{"compound": "initially bare cubic TaN(100), after replacing 10.4 N per nm² by O", "system": "removal of one surface atom as NO(g), 0.77 nm² slab cell", "method": "r2SCAN+rVV10", "remark": "not checked against measurements; a rebuilt layer, which a real surface needn't reach; an upper bound; r2SCAN+rVV10's magnetism here may be an artefact; the starting surface has a lower form", "lowest-energy removal cost among the sites examined, any ligands taken off the surface [eV]": 9.65}
{"compound": "H adsorbed on clean Pd(111), coverage 11.4 nm⁻²", "system": "removal of one surface atom as Pd(g), 0.79 nm² slab cell", "method": "RPBE//r2SCAN+rVV10", "remark": "not checked against measurements; an upper bound; its electronic state is in doubt; r2SCAN+rVV10's magnetism here may be an artefact", "lowest-energy removal cost among the sites examined, any ligands taken off the surface [eV]": 3.90}
{"compound": "Cl adsorbed on clean Al(110), coverage 4.4 nm⁻²", "system": "removal of one surface atom as AlCl3(g), 0.90 nm² slab cell", "method": "RPBE//r2SCAN+rVV10", "remark": "not checked against measurements; an upper bound", "lowest-energy removal cost among the sites examined, any ligands taken off the surface [eV]": 0.61}
{"compound": "initially bare Si0.5Ge0.5(100), with buckled dimers (p(2×2)), after adsorbing 13.1 Br per nm²", "system": "removal of one surface atom as GeBr4(g), 1.23 nm² slab cell", "method": "RPBE//r2SCAN+rVV10", "remark": "not checked against measurements; a rebuilt layer, which a real surface needn't reach; an upper bound; one random arrangement of the alloy", "lowest-energy removal cost among the sites examined, any ligands taken off the surface [eV]": -0.47}
{"compound": "initially clean amorphous InGaZnO4 with 3.4 O atoms per nm² each replaced by 2 Cl", "system": "removal of one surface atom as GaCl3(g), 1.16 nm² slab cell", "method": "rev-vdW-DF2//r2SCAN+rVV10", "remark": "not checked against measurements; a rebuilt layer, which a real surface needn't reach; an upper bound; one patch of a glass that a learned potential made", "lowest-energy removal cost among the sites examined, any ligands taken off the surface [eV]": 2.79}
{"compound": "N adsorbed on clean Cu(110), coverage 5.6 nm⁻²", "system": "removal of one surface atom as Cu(g), 0.72 nm² slab cell", "method": "RPBE//r2SCAN+rVV10", "remark": "not checked against measurements; a rebuilt layer, which a real surface needn't reach; an upper bound", "lowest-energy removal cost among the sites examined, any ligands taken off the surface [eV]": 3.52}
{"compound": "Br-covered Si(100) at 8.5 Br atoms/nm², starting from the clean p(2×2) buckled-dimer surface", "system": "removal of one surface atom as SiBr3(g), 1.18 nm² slab cell", "method": "RPBE//r2SCAN+rVV10", "remark": "not checked against measurements; a rebuilt layer, which a real surface needn't reach; an upper bound", "lowest-energy removal cost among the sites examined, any ligands taken off the surface [eV]": 0.82}
{"compound": "F/NiAl(110) with 13.0 F atoms nm⁻² adsorbed on the originally clean surface", "system": "removal of one surface atom as AlF3(g), 0.92 nm² slab cell", "method": "r2SCAN+rVV10", "remark": "not checked against measurements; a rebuilt layer, which a real surface needn't reach; an upper bound", "lowest-energy removal cost among the sites examined, any ligands taken off the surface [eV]": 3.67}
{"compound": "rearranged, initially bare m-HfO2(001) slab with O replaced at an areal density of 11.4 nm⁻² by 2 F per O", "system": "removal of one surface atom as HfF4(g), 1.05 nm² slab cell", "method": "rev-vdW-DF2//r2SCAN+rVV10", "remark": "not checked against measurements; a rebuilt layer, which a real surface needn't reach; an upper bound", "lowest-energy removal cost among the sites examined, any ligands taken off the surface [eV]": 5.37}
{"compound": "(0001) face of α-quartz (SiO2), originally adsorbate-free and capped by Si-O-Si bridges, with 4.9 × 10¹⁴ O atoms/cm² each replaced by 2 F", "system": "removal of one surface atom as SiF4(g), 1.44 nm² slab cell", "method": "rev-vdW-DF2//r2SCAN+rVV10", "remark": "not checked against measurements; a rebuilt layer, which a real surface needn't reach; an upper bound", "lowest-energy removal cost among the sites examined, any ligands taken off the surface [eV]": 5.58}
{"compound": "4H-SiC(0001), with one H on each top Si atom, after replacing 1.0 H per nm² by F", "system": "removal of one surface atom as SiF(g), 0.98 nm² cell", "method": "r2SCAN+rVV10", "remark": "not checked against measurements; an upper bound; on the hexagonally stacked one of this polytype's two terraces", "lowest-energy removal cost among the sites examined, any ligands taken off the surface [eV]": 9.71}
{"compound": "O adsorbed on clean Ru(0001), coverage 15.9 nm⁻²", "system": "removal of one surface atom as RuO3(g), 0.76 nm² slab cell", "method": "r2SCAN+rVV10", "remark": "not checked against measurements; an upper bound", "lowest-energy removal cost among the sites examined, any ligands taken off the surface [eV]": 6.38}
{"compound": "initially bare CoSi2(111), ending in a Si-Co-Si trilayer, after adsorbing 24.6 H per nm²", "system": "removal of one surface atom as CoH(g), 1.10 nm² slab cell", "method": "rev-vdW-DF2//r2SCAN+rVV10", "remark": "not checked against measurements; a rebuilt layer, which a real surface needn't reach; an upper bound", "lowest-energy removal cost among the sites examined, any ligands taken off the surface [eV]": 4.86}
{"compound": "F-covered Ge(100) at 3.1 F atoms/nm², starting from the clean p(2×2) buckled-dimer surface", "system": "removal of one surface atom as GeF2(g), 1.28 nm² slab cell", "method": "HSE06//r2SCAN+rVV10", "remark": "not checked against measurements; an upper bound", "lowest-energy removal cost among the sites examined, any ligands taken off the surface [eV]": 2.94}
{"compound": "O adsorbed on clean W(110), coverage 4.7 nm⁻²", "system": "removal of one surface atom as W(g), 0.85 nm² slab cell", "method": "RPBE//r2SCAN+rVV10", "remark": "not checked against measurements; an upper bound", "lowest-energy removal cost among the sites examined, any ligands taken off the surface [eV]": 8.50}
{"compound": "H adsorbed on clean Ir(111), coverage 3.9 nm⁻²", "system": "removal of one surface atom as IrH(g), 0.76 nm² slab cell", "method": "RPBE//r2SCAN+rVV10", "remark": "not checked against measurements; an upper bound", "lowest-energy removal cost among the sites examined, any ligands taken off the surface [eV]": 7.36}